Simulation summary

According to GGA-PBEsol, orthorhombic Zn3PbSn2As5P in No. 24 (remark: doubtful: it includes the strain energy of another functional's geometry) has an alloy formation enthalpy from the P-4m2 parent compounds Zn3PbSn2P6 and Zn3PbSn2As6 of 0.593 meV per atom.